Crystal & Method & Remark & ΔE_seg (reference: same defect in bulk TaN, negative = segregation favored) [eV] \\
\hline
diffusion of the pair of substitutional W and a vacancy on Ta sites along the (11-21) twin boundary in WC-type TaN & r²SCAN & not checked against measurements; not relaxed in its magnetic state & -1.10 \\